SnIrCa (space group P4/nmm) was studied in DFT-r2SCAN, where its electronic DOS in a window of about ±0.2 eV centered on the Fermi energy equals 0.454 states/eV per atom. the (100) PdEuGe<sub>3</sub> surface (space group I4mm) (4.4-Å-thick slab) was studied in DFT-r2SCAN, where its electronic DOS in a window of about ±0.2 eV centered on the Fermi energy equals 0.812 states/eV per atom, its spin polarization near the Fermi level equals 36.34 % and its largest single-site spin moment (m<sub>max</sub>) equals 6.899 μB. Within DFT-HSE06, the (010) Pd<sub>4</sub>Pt<sub>3</sub>Hf surface (space group Immm) (8.0-Å-thick slab) is found to have an electronic DOS in a window of about ±0.2 eV centered on the Fermi energy of 0.514 states/eV per atom. Within DFT-r2SCAN, Ni<sub>3</sub>Pd<sub>4</sub>Co (space group P3m1) is found to have an electronic DOS in a window of about ±0.2 eV centered on the Fermi energy of 1.184 states/eV per atom, a spin polarization near the Fermi level of -58.53 %, a G<sub>H</sub> of 62.73 GPa, a VRH Young's modulus of 169.2 GPa, a second-order elastic constant C<sub>11</sub> of 288.0 GPa and a second-order elastic constant C<sub>12</sub> of 148.4 GPa.